Computed values

Formula & Space group & System & Functional & Energy of the first plasmon for the polarisation of highest conductivity or averaged over polarisations [eV] \\
\hline
rhombohedral Sn₅Au₄ & #160 & wavelength: 633, thickness: 10 & PBEsol, for the best-conducting or the mean polarisation & 12.67 \\